DFT results

RuCl2 on Al-terminated RuAl(100) was studied in rev-vdW-DF2, where its shortest bond from adsorbate Ru to surface Al equals 2.53 Å, its shortest bond from adsorbate Ru to surface Ru equals 3.10 Å, its shortest bond from adsorbate Cl to surface Al equals 2.33 Å and its Ru-Cl bond length within the adsorbate equals 2.38 Å.